{"formula": "amorphous InGaZnO4", "case": "Zn atom (bonded to 5 O; 3.62 Å from the defect) at an O vacancy holding two H (charge 0; as two H on metals; the missing O was bonded to 3 In and 1 Ga; nearest metals Ga at 1.7 Å, In at 2.1 Å, In at 2.3 Å, In at 2.6 Å and Zn at 3.4 Å)", "xc": "r²SCAN", "remark": "such values missed their lab check; a learned potential made the glass", "quadrupole coupling C_Q of ⁶⁷Zn [MHz]": 31.9, "field-gradient asymmetry η": 0.38}